Simulation summary

crystal & space group & case & method & remark & result \\
\hline
Zr8Ni15PdSb8 & P3m1 & - & HSE12s & - & near-Fermi-level density of states (DOS, window half-width ≈ 0.4 eV) 0.448 states/eV per atom \\
ruthenium zinc antimonide (Ru₉Zn₇Sb₈) & Fm3̄m, cubic & Sn(Sb) (4-fold site), site fraction 1/8 & DFT-HSE06 & - & near-Fermi-level density of states (DOS, window half-width ≈ 0.4 eV) 0.525 states/eV per atom \\
Mo₄ReS₈Se₂ & Cm, monoclinic & - & HSE03 & - & near-Fermi-level density of states (DOS, window half-width ≈ 0.4 eV) 0.364 states/eV per atom \\
Y2IrGa & P4/mmm & neutral N interstitial, 32-atom cell & TM & - & near-Fermi-level density of states (DOS, window half-width ≈ 0.4 eV) 0.475 states/eV per atom \\
TiPo & P6₃/mmc, hexagonal & (112̄0) facet, 7.4 Å thick & DFT (LDA) & - & near-Fermi-level density of states (DOS, window half-width ≈ 0.4 eV) 1.210 states/eV per atom \\
disilicon carbide & Cm, monoclinic & S(C) (site 1 of 4), site fraction 1/12 & DFT-r2SCAN & - & near-Fermi-level density of states (DOS, window half-width ≈ 0.4 eV) 0.053 states/eV per atom \\
In5AlN4As2 & P3m1 & Pb substituting for In (site 1 of 5), 1 in 15 & HISS & - & near-Fermi-level density of states (DOS, window half-width ≈ 0.4 eV) 0.096 states/eV per atom \\
palladium cobalt germanide (PdCoGe) & P6̄2m, hexagonal & Co(Ge)⁰ (next to 3 Co, 2 Ge and 6 Pd), 27 atoms/cell & HISS & not the ground state & near-Fermi-level density of states (DOS, window half-width ≈ 0.4 eV) 0.241 states/eV per atom; spin polarisation in the vicinity of the Fermi level -16.28 %; total spin moment per cell 18.22 μ_B; maximum site-projected spin moment 1.965 μ_B \\
intermetallic Ni₂AuIn & P4/mmm, tetragonal & In(Au)⁰, 32 atoms/cell & r2SCAN+rVV10 & doubtful: the average over energy may be far from the value at the Fermi level itself, and can even change the other way & near-Fermi-level density of states (DOS, window half-width ≈ 0.4 eV) 0.422 states/eV per atom \\
Ba₄Pd₄LiAg₃Zn₄ & R3m, rhombohedral & - & DFT-HSE06 & - & near-Fermi-level density of states (DOS, window half-width ≈ 0.4 eV) 0.369 states/eV per atom; excess enthalpy over a mechanical mixture of R3m BaPdAgZn and R3m BaPdLiZn -6.757 meV atom⁻¹ \\
Ti4RuNi3Si4 & Pm & neutral Si vacancy (site 4 of 4), 24-atom cell & DFT-r2SCAN & - & near-Fermi-level density of states (DOS, window half-width ≈ 0.4 eV) 0.715 states/eV per atom \\
Ga₂Al₂N₃As & Cm, monoclinic & - & DFT-HSE06 & - & near-Fermi-level density of states (DOS, window half-width ≈ 0.4 eV) 0.030 states/eV per atom \\